{"compound": "cubic BaSr", "space_group": "Pm-3m", "method": "DFT (r2SCAN)", "spin polarization of the current (negative for minority spin) [%]": 0.0}
{"compound": "orthorhombic Ba2VN3", "space_group": "Cmce", "method": "r²SCAN+rVV10", "formation energy per atom [eV atom⁻¹]": -1.36}
{"compound": "Rb3BaMgSn", "space_group": "P4/nmm", "method": "DFT (r2SCAN)", "formation energy per atom [eV atom⁻¹]": -0.30}
{"compound": "monoclinic Li2NiO3", "space_group": "C2/m", "method": "r²SCAN+U", "lowest directional κ_L at room temperature (r²SCAN+U) [W/m-K]": 7.89, "r2SCAN+U anisotropy ratio (max/min) of the lattice thermal conductivity at room temperature": 2.0, "mean phonon Γ/ω (r2SCAN+U, 300 K) [%]": 2.0, "r2SCAN+U BTE 4ph share of heat-carrying phonon scattering at room temperature [%]": 13, "phonon thermal conductivity κ_ph in the direction where it is highest, from the Boltzmann equation with r2SCAN+U at room temperature [W/m-K]": 15.39, "mean free path at which the normalized cumulative κ_ph reaches 0.5 at room temperature in r²SCAN+U BTE calculations [nm]": 25.3}
{"compound": "rhombohedral Ni3P (trinickel phosphide)", "space_group": "R3", "method": "DFT (r2SCAN)", "formation energy per atom [eV atom⁻¹]": -0.33, "expt.": "Ni3P (I-4): formation enthalpy -50.2 kcal/mol (298 K)"}
{"compound": "NiAlSi2", "space_group": "R-3m", "method": "r²SCAN+rVV10", "net magnetization [μB per atom]": 0.00}
{"compound": "tetragonal Sr2MgGe2", "space_group": "P4/mbm", "method": "r²SCAN, for the best-conducting or the mean polarisation", "remark": "above a zero of ε1 at 0.62 eV that is too damped to count", "E_pl of the lowest plasmon mode (best-conducting or average polarization) [eV]": 12.35}
{"compound": "orthorhombic Mg4Te3S", "space_group": "Pmm2", "method": "r²SCAN+rVV10", "volume [Å³ per atom]": 30.3}
{"compound": "tetragonal Tl2PdSiS4", "space_group": "I4/mcm", "method": "r²SCAN+rVV10", "largest principal effective mass of holes [m_0]": 1.17, "energy separation to the next band at the valence band maximum [eV]": 0.57, "heavier-carrier mean m* [m_0]": 0.55, "electron–hole directional contrast": 17.5}
{"compound": "orthorhombic Mg(N3)2 (magnesium azide)", "space_group": "Pnnm", "method": "DFT (r2SCAN)", "remark": "without LO-TO splitting", "highest phonon wavenumber at q = 0 (without LO–TO splitting) [1/cm]": 2316}
{"compound": "orthorhombic LiYCu2Ga2", "space_group": "Cmmm", "method": "DFT (r2SCAN)", "net magnetization [μB per atom]": 0.00}
{"compound": "NbMo2Al", "space_group": "P42/mmc", "method": "r²SCAN+rVV10", "smallest principal plasma frequency [eV]": 2.69, "intraband plasma frequency maximised over crystal directions [eV]": 3.54, "root mean square Fermi velocity [10⁵ m/s]": 3.14, "resistivity × mean free path (ρλ) [10⁻¹⁶ Ω m²]": 20.4, "ρ_0λ along the optimal transport axis [10⁻¹⁶ Ω m²]": 17.1, "resistivity scaling figure of merit ρ_0 × λ (worst axis) [10⁻¹⁶ Ω m²]": 22.5}